| Compound | Case | Theory | Remark | Result |
|---|---|---|---|---|
| diamond (C) | substitutional Te (Te_{C}), q = +1, 1 unpaired spin, defect density 1e20 cm⁻³, without phonon-carrier scattering | PBEsol (partly with r2SCAN force constants) + T-matrix and Boltzmann transport | the same calculation in r2SCAN missed its lab check on dopants that give free carriers; leaves out scattering by the defect's spin or reorientation; from a small supercell, whose images affect the defect strongly | suppression of the phonon thermal conductivity at 300 K 86 %; excess thermal resistivity at 300 K 2.6 m K/kW |
| CH₃OH* → CH₂OH* + H* on Si-terminated ZrSi₂(021) (c < a < b) | - | r2SCAN+rVV10//rev-vdW-DF2 | the same calculation in rev-vdW-DF2 missed its lab check | forward activation barrier from the adsorbed reactant 1.47 eV; apparent activation barrier, referenced to the gas-phase reactant 0.66 eV |